First-principles data

formula & theory & remark & result \\
\hline
glassy (SiO₂)₀.₇₄₂(B₂O₃)₀.₁₃₂(Al₂O₃)₀.₀₉₄(Na₂O)₀.₀₃₁ & r²SCAN with HSE06's shift & a learned potential made the glass & computed Tauc band gap 7.26 eV; refractive index at a wavelength of 633 nm 1.485 \\
glassy Hf₀.₈₅Si₀.₁₅O₁.₄₀₅N₀.₃₉₆ & r2SCAN meta-GGA & a learned potential made the glass & ε_s 18.8 \\
glassy (SiO₂)₀.₇₈(B₂O₃)₀.₂₂ & r²SCAN with HSE06's shift & a learned potential made the glass & computed Tauc band gap 8.38 eV; refractive index at a wavelength of 633 nm 1.455 \\
a-Ti₆₈W₆Si₂₆ (at.%) & r2SCAN meta-GGA & a learned potential made the glass & density ρ 5.273 g/cc; average coordination number 12.1; average distance between bonded atoms 2.840 Å; E_form -0.348 eV/atom \\
glassy Ge₄₇Sb₁₉Se₃₄ (at.%) & r²SCAN+rVV10 & a learned potential made the glass & density ρ 5.142 g/cc; modulus of elasticity 37.6 GPa; average coordination number 3.18; average distance between bonded atoms 2.548 Å; E_form -0.0213 eV/atom \\
glassy (HfO₂)₀.₈₃(SrO)₀.₀₉(SiO₂)₀.₀₈ & r2SCAN meta-GGA & a learned potential made the glass & ε_s 17.5 \\
glassy (B₂O₃)₀.₅₀₄(MgO)₀.₄₉₆ & r²SCAN+rVV10 & a learned potential made the glass & density ρ 2.408 g/cc; modulus of elasticity 82.2 GPa; average cation CN 3.85; average distance between bonded atoms 1.679 Å; E_form -2.68 eV/atom \\
glassy (Ta₂O₅)₀.₄₃₉(TiO₂)₀.₄₀₃(HfO₂)₀.₁₅₈ & r²SCAN+rVV10 & a learned potential made the glass & density ρ 6.866 g/cc; modulus of elasticity 95.8 GPa; average cation CN 5.69; average distance between bonded atoms 1.972 Å; E_form -3.15 eV/atom \\
a-Y0.31Si0.24Zr0.24Hf0.21O1.845 & r²SCAN+rVV10 & a learned potential made the glass & density ρ 5.560 g/cc; modulus of elasticity 115 GPa; average cation CN 5.85; average distance between bonded atoms 2.104 Å; E_form -3.57 eV/atom \\
glassy (In₂O₃)₀.₅₃₈(Ga₂O₃)₀.₁₇₁(ZnO)₀.₂₉₁ & r2SCAN meta-GGA & a learned potential made the glass & ε_s 14.2 \\
glassy (SiO₂)₀.₄₄₆(HfO₂)₀.₄₁₁(Al₂O₃)₀.₁₄₃ & r²SCAN+rVV10 & a learned potential made the glass & density ρ 4.979 g/cc; modulus of elasticity 95.9 GPa; average cation CN 4.79; average distance between bonded atoms 1.873 Å; E_form -3.26 eV/atom \\
glassy Si₀.₅₂B₀.₄₈O₀.₆₇N₀.₇₂₆ & r²SCAN+rVV10 & a learned potential made the glass & density ρ 2.352 g/cc; modulus of elasticity 115 GPa; average cation CN 3.50; average distance between bonded atoms 1.582 Å; E_form -1.75 eV/atom \\